Simulation summary

With PBE0-D3(BJ)//ωB97X-D3(BJ), we obtain for the gas-phase dissociative electron attachment e⁻ + ScH(tBu)2 → Sc(tBu)2⁻ + H (remark: not checked against measurements) a thermochemical threshold energy at 0 K of 2.44 eV.

With ωB97M-V//ωB97X-D3(BJ), we obtain for the gas-phase dissociative electron attachment e⁻ + Cr(C6H6)(CO)2 → Cr(C6H6)(CO)⁻ + CO (remark: not checked against measurements; a ground state's spin is unsure; spin-contaminated) a thermochemical threshold energy at 0 K of 1.13 eV.